rev-vdW-DF2 gives the band of the O-H stretch of weakly hydrogen-bonded OH bonded to Si (one mode per cell) at the reacting site after the step O-H* + Hf(OiPr)4 → O-Hf(OiPr)3* + iPrOH on α-cristobalite SiO2(101) surface with 4.9 single silanol groups per nm² (1.6 nm² cell) (remark: not checked against measurements; the product may have lower forms) an IIR per cell (E ⊥ surface) of 9.4 km/mol.